Simulation summary

With r2SCAN with HSE06 band edges, we obtain for fluorine-site oxygen in SrMgSbF (No. 129) (in the growth limit that most favours this defect) a formation energy with Fermi level in mid gap of 1.26 eV.

With r2SCAN with HSE06 band edges, we obtain for F on O's site in Mg2SiO4 (P-3m1) (site 6i at 0.19 0.81 0.22, in the growth that favours it most) a formation energy with Fermi level in mid gap of 0.68 eV.

Calculations on silver-site manganese in AgAuCl₄ (No. 15) (μi fixed by the host's decomposition phases) with r2SCAN+rVV10 with HSE06 band edges yield a formation energy with Fermi level in mid gap of 0.54 eV.

With r2SCAN with HSE06 band edges, we obtain for Nb on Zr's site in K2Zr(BO3)2 (R-3m) (in the growth that favours it most) a formation energy with Fermi level in mid gap of -0.18 eV.

With r2SCAN with HSE06 band edges, we obtain for interstitial tantalum in cubic Sc₂O₃ (in the growth limit that most favours this defect) a formation energy with Fermi level in mid gap of 2.80 eV.

Calculations on F on O's site in Ba2ZnO3 (C2/c) (site 8f at 0.18 0.33 0.87, in the growth that favours it most) with r2SCAN with HSE06 band edges yield a formation energy with Fermi level in mid gap of 0.26 eV.

Calculations on bismuth-site lead in Bi₃ScO₆ (No. 148) (in the growth limit that most favours this defect) with r2SCAN with HSE06 band edges yield a formation energy with Fermi level in mid gap of -0.06 eV.

With r2SCAN with HSE06 band edges, we obtain for magnesium-site iron in Mg₂InPN₄ (No. 31) (μi fixed by the host's decomposition phases) a formation energy with Fermi level in mid gap of -0.20 eV.

With r2SCAN with HSE06 band edges, we obtain for tungsten-site tantalum in Ba₃W₂O₉ (No. 167) (in the growth limit that most favours this defect) a formation energy with Fermi level in mid gap of 0.40 eV.

With r2SCAN with HSE06 band edges, we obtain for potassium-site barium in KMgP₃O₉ (No. 188) (in the growth limit that most favours this defect) a formation energy with Fermi level in mid gap of 0.48 eV.

Calculations on zinc-site aluminum in tri-α-PbO2-type ZnTa₂O₆ (in the growth limit that most favours this defect) with r2SCAN with HSE06 band edges (remark: further charges may be stable) yield a formation energy with Fermi level in mid gap of -0.92 eV.

Calculations on hafnium-site niobium in LaCuHf₂N₄ (No. 63) (μi fixed by the host's decomposition phases) with r2SCAN with HSE06 band edges yield a formation energy with Fermi level in mid gap of 0.85 eV.